crystal, system, functional, remark, ⁶⁷Zn quadrupolar coupling constant C_Q [MHz], η_Q
"InGaZnO₄ (amorphous, low density, 5.53 g/cm³)", "Zn atom (bonded to 4 O at 1.95 to 2.02 Å), non-defective cell, melt-quench realization 7", r2SCAN meta-GGA, such values missed their lab check; a learned potential made the glass, 27.2, 0.53